DFT results

rev-vdW-DF2 run on surface reaction SiH₃SiH₂SiH₂_ads → SiH₃SiH₂_ads + SiH₂_ads on C54 TiSi₂(111), Si termination (remark: not checked against measurements) finished: reaction energy with each species adsorbed separately = -0.07 eV